Task: estimate the HSE06 result for B on Ga's site next to Ca on Ga's site in wurtzite GaN in P63mc (charge 0, spin 1/2, about Cs symmetry, nucleus: Ga with 4 N at 1.88 to 1.96 Å, 1.96 Å from the atom with the most spin, mean of 2 alike).
Answer: ⁶⁹Ga quadrupole coupling constant 19.4 MHz, electric field gradient asymmetry parameter 0.64, N↑ − N↓ in the atom's Voronoi cell -0.005 electrons, l = 0 projected spin population in the atom's PAW sphere -0.005 electrons, p contribution to the site's PAW-sphere spin magnetisation -0.011 electrons and d-orbital spin population in the atom's PAW sphere 0.009 electrons